Computed values

[rev-vdW-DF2] orthorhombic CsVS3 (C2221) (remark: doubtful: it includes the strain energy of another functional's geometry): formation energy = -1.2 eV per atom
[PET-OMat-S (machine-learned potential)] orthorhombic Ba2Cd6BiSb (Amm2): formation energy = -0.4 eV per atom
[OFR2] cubic ZrV3 (Fm-3m): formation energy = 0.2 eV per atom
[SevenNet-l3i5+D3(BJ) (machine-learned potential)] monoclinic InBr3 (C2/m): formation energy = -1.1 eV per atom; vs expt.: formation enthalpy -428.9 kJ/mol (298 K)
[MS1] orthorhombic ScSn2TaO6 (Amm2): formation energy = -2.4 eV per atom
[WC] orthorhombic In3GaP4 (Pmm2): formation energy = -0.2 eV per atom
[AM05] orthorhombic InTiZnGa (Pmmm): formation energy = -0.3 eV per atom
[PET-OMat-S (machine-learned potential)] tetragonal PtRhAl2 (I4/mmm): formation energy = -1.0 eV per atom
[HSE] hexagonal Ca4N2ClI (P-6m2): formation energy = -1.4 eV per atom
[PET-OMAD-S (machine-learned potential)] monoclinic SrCaBi2B2S8 (Cm) (remark: doubtful: it relaxed to a cell whose proportions differ from the given one's by over 8%): formation energy = -0.9 eV per atom
[r²SCAN] hexagonal Pd2Si (P-62m): formation energy = -0.7 eV per atom; vs expt.: formation enthalpy -240.2 kJ/mol
[MACE-MPA-0 (machine-learned potential)] monoclinic Rb4HIBr2 (P2/m): formation energy = -1.4 eV per atom